| compound | symmetry | method | result |
|---|---|---|---|
| lithium lead gallium chloride (LiPb₂GaCl₆) | R3 | r²SCAN+rVV10 | 6s orbital population per Pb atom (occupied states) 2.0; occupied Pb 6s band center relative to the valence band maximum -6.70 eV; 6p orbital population per Pb atom (occupied states) 1.2; 4s orbital population per Ga atom (occupied states) 1.9; occupied Ga 4s band center relative to the valence band maximum -2.53 eV; 4p orbital population per Ga atom (occupied states) 0.9 |
| intermetallic BaCaMg₂Pd | P4/mmm | r2SCAN | interband part of Im ε(ω) at a photon energy of 0.5 eV 35; interband part of Im ε(ω) at a photon energy of 0.75 eV 24; interband part of Im ε(ω) at a photon energy of 1 eV 18; interband part of Im ε(ω) at a photon energy of 1.25 eV 13; interband part of Im ε(ω) at a photon energy of 1.5 eV 12; interband part of Im ε(ω) at a photon energy of 2 eV 12 |